First-principles data

Q: What does HSE give for a C vacancy near the interface of SiO2 on 4H-SiC(11-20) (3.8 Å into the 4H-SiC from interface 2, at a site bonded to 4 Si) (remark: one site in one model; shallow levels aren't counted; includes a wider rearrangement of the stack; the carrier is trapped on other atoms nearby)?
A: The stable charge with the Fermi level at the VBM of 4H-SiC is 2 e and the stable charge with the Fermi level at the CBM of 4H-SiC is -2 e.